First-principles data

Formula, Space group, Case, Theory, Remark, Largest O–ligand distance in the first coordination shell [Å], avg. transverse strain εT [%]
orthorhombic Ca2V2O5, Pbam, +2.4% uniaxial strain along [100], DFT (PBE), not the ground state, 1.971, -0.723